Simulation summary

* Sc6Sn2CN (P4/mmm): r2SCAN meta-GGA bulk modulus B 112 GPa
* C11H15NO2 (P2_1): r2SCAN+rVV10 bulk modulus B 14 GPa
* Sc8P3OS4 (R-3m): r2SCAN meta-GGA bulk modulus B 107 GPa
* Ag2Pt3Pd (P-3m1): r2SCAN meta-GGA bulk modulus B 195 GPa